First-principles data

Calculations on atomic hydrogen adsorbed on the (111) surface of Cu (No. 225) (surface: vicinal (332) (unreconstructed), step: B (close-packed, triangular microfacet), terrace width: 11.7 Å, coverage: 1 H/7.6 Å of step, adsorption site: mid-terrace, coordination: 1 Cu_terrace) with PBEsol yield a height relative to the unrelaxed terrace of 1.45 angstrom and a shortest hydrogen-copper distance of 1.51 angstrom.